Simulation summary

amorphous W58Ta15B27 alloy; r²SCAN (remark: a learned potential made the glass); constant-volume specific heat (harmonic approximation, 100 K) 0.0975 J/(g K); constant-volume specific heat (harmonic approximation, 150 K) 0.123 J/(g K); constant-volume specific heat (harmonic approximation, 200 K) 0.138 J/(g K); constant-volume specific heat (harmonic approximation, 250 K) 0.149 J/(g K); constant-volume specific heat (harmonic approximation, 300 K) 0.157 J/(g K); constant-volume specific heat (harmonic approximation, 400 K) 0.166 J/(g K)
a-Ge28Sb39Se33; r²SCAN+rVV10 (remark: a learned potential made the glass); constant-volume specific heat (harmonic approximation, 100 K) 0.198 J/(g K); constant-volume specific heat (harmonic approximation, 150 K) 0.229 J/(g K); constant-volume specific heat (harmonic approximation, 200 K) 0.244 J/(g K); constant-volume specific heat (harmonic approximation, 250 K) 0.251 J/(g K); constant-volume specific heat (harmonic approximation, 300 K) 0.255 J/(g K); constant-volume specific heat (harmonic approximation, 400 K) 0.260 J/(g K)
a-Ge29Te7S64; r²SCAN+rVV10 (remark: a learned potential made the glass); constant-volume specific heat (harmonic approximation, 100 K) 0.257 J/(g K); constant-volume specific heat (harmonic approximation, 150 K) 0.336 J/(g K); constant-volume specific heat (harmonic approximation, 200 K) 0.386 J/(g K); constant-volume specific heat (harmonic approximation, 250 K) 0.418 J/(g K); constant-volume specific heat (harmonic approximation, 300 K) 0.438 J/(g K); constant-volume specific heat (harmonic approximation, 400 K) 0.460 J/(g K)
amorphous Fe71Ta17B12 alloy; r²SCAN (remark: a learned potential made the glass); constant-volume specific heat (harmonic approximation, 100 K) 0.181 J/(g K); constant-volume specific heat (harmonic approximation, 150 K) 0.244 J/(g K); constant-volume specific heat (harmonic approximation, 200 K) 0.279 J/(g K); constant-volume specific heat (harmonic approximation, 250 K) 0.300 J/(g K); constant-volume specific heat (harmonic approximation, 300 K) 0.313 J/(g K); constant-volume specific heat (harmonic approximation, 400 K) 0.328 J/(g K)
a-Al0.54Y0.46O1.245N0.17; r²SCAN+rVV10 (remark: a learned potential made the glass); constant-volume specific heat (harmonic approximation, 500 K) 0.674 J/(g K); constant-volume specific heat (harmonic approximation, 600 K) 0.701 J/(g K)
a-(La2O3)0.67(Y2O3)0.165(BaO)0.165; r²SCAN+rVV10 (remark: a learned potential made the glass); constant-volume specific heat (harmonic approximation, 500 K) 0.378 J/(g K); constant-volume specific heat (harmonic approximation, 600 K) 0.384 J/(g K)
a-(Ta2O5)0.439(ZrO2)0.561; r²SCAN+rVV10 (remark: a learned potential made the glass); constant-volume specific heat (harmonic approximation, 500 K) 0.398 J/(g K); constant-volume specific heat (harmonic approximation, 600 K) 0.412 J/(g K)
amorphous Co62Zr17Fe14Ni7 alloy; r²SCAN (remark: a learned potential made the glass); constant-volume specific heat (harmonic approximation, 500 K) 0.380 J/(g K); constant-volume specific heat (harmonic approximation, 600 K) 0.383 J/(g K)
a-(SnO2)0.778(In2O3)0.111(ZnO)0.111; r²SCAN+rVV10 (remark: a learned potential made the glass); constant-volume specific heat (harmonic approximation, 500 K) 0.443 J/(g K); constant-volume specific heat (harmonic approximation, 600 K) 0.457 J/(g K)
a-(TiO2)0.92(PbO)0.08; r²SCAN+rVV10 (remark: a learned potential made the glass); constant-volume specific heat (harmonic approximation, 500 K) 0.709 J/(g K); constant-volume specific heat (harmonic approximation, 600 K) 0.735 J/(g K)
a-(In2O3)0.61(Ga2O3)0.39; r²SCAN+rVV10 (remark: a learned potential made the glass); constant-volume specific heat (harmonic approximation, 500 K) 0.464 J/(g K); constant-volume specific heat (harmonic approximation, 600 K) 0.478 J/(g K)
amorphous Ta62Si38 alloy; r²SCAN (remark: a learned potential made the glass); constant-volume specific heat (harmonic approximation, 500 K) 0.195 J/(g K); constant-volume specific heat (harmonic approximation, 600 K) 0.198 J/(g K)
amorphous Al50Ba24Si18La8 oxynitride with 22% N; r²SCAN+rVV10 (remark: a learned potential made the glass); constant-volume specific heat (harmonic approximation, 100 K) 0.199 J/(g K); constant-volume specific heat (harmonic approximation, 150 K) 0.292 J/(g K); constant-volume specific heat (harmonic approximation, 200 K) 0.370 J/(g K); constant-volume specific heat (harmonic approximation, 250 K) 0.433 J/(g K); constant-volume specific heat (harmonic approximation, 300 K) 0.482 J/(g K); constant-volume specific heat (harmonic approximation, 400 K) 0.552 J/(g K)
a-(In2O3)0.739(SiO2)0.139(MgO)0.122; r²SCAN+rVV10 (remark: a learned potential made the glass); constant-volume specific heat (harmonic approximation, 100 K) 0.171 J/(g K); constant-volume specific heat (harmonic approximation, 150 K) 0.249 J/(g K); constant-volume specific heat (harmonic approximation, 200 K) 0.309 J/(g K); constant-volume specific heat (harmonic approximation, 250 K) 0.353 J/(g K); constant-volume specific heat (harmonic approximation, 300 K) 0.385 J/(g K); constant-volume specific heat (harmonic approximation, 400 K) 0.425 J/(g K)
a-(HfO2)0.534(TiO2)0.33(Lu2O3)0.136; r²SCAN+rVV10 (remark: a learned potential made the glass); constant-volume specific heat (harmonic approximation, 500 K) 0.379 J/(g K); constant-volume specific heat (harmonic approximation, 600 K) 0.391 J/(g K)
a-Ge28Si24As8Se40; r²SCAN+rVV10 (remark: a learned potential made the glass); constant-volume specific heat (harmonic approximation, 500 K) 0.372 J/(g K); constant-volume specific heat (harmonic approximation, 600 K) 0.376 J/(g K)
a-(In2O3)0.587(SnO2)0.413; r²SCAN+rVV10 (remark: a learned potential made the glass); constant-volume specific heat (harmonic approximation, 500 K) 0.419 J/(g K); constant-volume specific heat (harmonic approximation, 600 K) 0.431 J/(g K)
a-Ge42Sb24Te11Se23; r²SCAN+rVV10 (remark: a learned potential made the glass); constant-volume specific heat (harmonic approximation, 100 K) 0.198 J/(g K); constant-volume specific heat (harmonic approximation, 150 K) 0.232 J/(g K); constant-volume specific heat (harmonic approximation, 200 K) 0.247 J/(g K); constant-volume specific heat (harmonic approximation, 250 K) 0.255 J/(g K); constant-volume specific heat (harmonic approximation, 300 K) 0.260 J/(g K); constant-volume specific heat (harmonic approximation, 400 K) 0.265 J/(g K)
amorphous W56N34B10; r²SCAN (remark: a learned potential made the glass); constant-volume specific heat (harmonic approximation, 500 K) 0.207 J/(g K); constant-volume specific heat (harmonic approximation, 600 K) 0.213 J/(g K)
a-(ZnO)0.883(Al2O3)0.117; r²SCAN+rVV10 (remark: a learned potential made the glass); constant-volume specific heat (harmonic approximation, 500 K) 0.628 J/(g K); constant-volume specific heat (harmonic approximation, 600 K) 0.648 J/(g K)
a-(Y2O3)0.37(HfO2)0.466(TiO2)0.164; r²SCAN+rVV10 (remark: a learned potential made the glass); constant-volume specific heat (harmonic approximation, 500 K) 0.434 J/(g K); constant-volume specific heat (harmonic approximation, 600 K) 0.447 J/(g K)
a-(HfO2)0.839(La2O3)0.075(SiO2)0.086; r²SCAN+rVV10 (remark: a learned potential made the glass); constant-volume specific heat (harmonic approximation, 100 K) 0.125 J/(g K); constant-volume specific heat (harmonic approximation, 150 K) 0.183 J/(g K); constant-volume specific heat (harmonic approximation, 200 K) 0.228 J/(g K); constant-volume specific heat (harmonic approximation, 250 K) 0.262 J/(g K); constant-volume specific heat (harmonic approximation, 300 K) 0.288 J/(g K); constant-volume specific heat (harmonic approximation, 400 K) 0.320 J/(g K)
a-Ge15Sb34Se51; r²SCAN+rVV10 (remark: a learned potential made the glass); constant-volume specific heat (harmonic approximation, 100 K) 0.201 J/(g K); constant-volume specific heat (harmonic approximation, 150 K) 0.233 J/(g K); constant-volume specific heat (harmonic approximation, 200 K) 0.247 J/(g K); constant-volume specific heat (harmonic approximation, 250 K) 0.255 J/(g K); constant-volume specific heat (harmonic approximation, 300 K) 0.259 J/(g K); constant-volume specific heat (harmonic approximation, 400 K) 0.263 J/(g K)
amorphous Co75Hf14B11 alloy; r²SCAN (remark: a learned potential made the glass); constant-volume specific heat (harmonic approximation, 100 K) 0.189 J/(g K); constant-volume specific heat (harmonic approximation, 150 K) 0.251 J/(g K); constant-volume specific heat (harmonic approximation, 200 K) 0.285 J/(g K); constant-volume specific heat (harmonic approximation, 250 K) 0.305 J/(g K); constant-volume specific heat (harmonic approximation, 300 K) 0.318 J/(g K); constant-volume specific heat (harmonic approximation, 400 K) 0.332 J/(g K)
amorphous Ge25Sb5Te53S17; r²SCAN+rVV10 (remark: a learned potential made the glass); constant-volume specific heat (harmonic approximation, 500 K) 0.252 J/(g K); constant-volume specific heat (harmonic approximation, 600 K) 0.253 J/(g K)
a-Hf0.64Al0.36O1.301N0.346; r²SCAN+rVV10 (remark: a learned potential made the glass); constant-volume specific heat (harmonic approximation, 100 K) 0.123 J/(g K); constant-volume specific heat (harmonic approximation, 150 K) 0.187 J/(g K); constant-volume specific heat (harmonic approximation, 200 K) 0.241 J/(g K); constant-volume specific heat (harmonic approximation, 250 K) 0.284 J/(g K); constant-volume specific heat (harmonic approximation, 300 K) 0.316 J/(g K); constant-volume specific heat (harmonic approximation, 400 K) 0.359 J/(g K)
a-As21Sb16Te13Se50; r²SCAN+rVV10 (remark: a learned potential made the glass); constant-volume specific heat (harmonic approximation, 100 K) 0.205 J/(g K); constant-volume specific heat (harmonic approximation, 150 K) 0.236 J/(g K); constant-volume specific heat (harmonic approximation, 200 K) 0.251 J/(g K); constant-volume specific heat (harmonic approximation, 250 K) 0.258 J/(g K); constant-volume specific heat (harmonic approximation, 300 K) 0.263 J/(g K); constant-volume specific heat (harmonic approximation, 400 K) 0.267 J/(g K)
a-(SiO2)0.22(ZrO2)0.18(ZnO)0.06(TeO2)0.54; r²SCAN+rVV10 (remark: a learned potential made the glass); constant-volume specific heat (harmonic approximation, 500 K) 0.507 J/(g K); constant-volume specific heat (harmonic approximation, 600 K) 0.526 J/(g K)
amorphous Zr36Hf35La29 oxide; r²SCAN+rVV10 (remark: a learned potential made the glass); constant-volume specific heat (harmonic approximation, 500 K) 0.391 J/(g K); constant-volume specific heat (harmonic approximation, 600 K) 0.402 J/(g K)
a-B40O60 (at.%); r²SCAN+rVV10 (remark: a learned potential made the glass); constant-volume specific heat (harmonic approximation, 500 K) 1.24 J/(g K); constant-volume specific heat (harmonic approximation, 600 K) 1.36 J/(g K)
a-P10Se77S13; r²SCAN+rVV10 (remark: a learned potential made the glass); constant-volume specific heat (harmonic approximation, 100 K) 0.243 J/(g K); constant-volume specific heat (harmonic approximation, 150 K) 0.290 J/(g K); constant-volume specific heat (harmonic approximation, 200 K) 0.316 J/(g K); constant-volume specific heat (harmonic approximation, 250 K) 0.331 J/(g K); constant-volume specific heat (harmonic approximation, 300 K) 0.341 J/(g K); constant-volume specific heat (harmonic approximation, 400 K) 0.351 J/(g K)
a-Ge37Sb24S39; r²SCAN+rVV10 (remark: a learned potential made the glass); constant-volume specific heat (harmonic approximation, 500 K) 0.353 J/(g K); constant-volume specific heat (harmonic approximation, 600 K) 0.356 J/(g K)